tetragonal YCo₂Sb₂ (yttrium cobalt antimonide) (I4/mmm, No. 139) was studied in HSE12s, where its computed energy band gap equals 0.0 eV. Ag2HgSiS4 (Pmn21) was studied in r²SCAN, where its computed energy band gap equals 0.9 eV.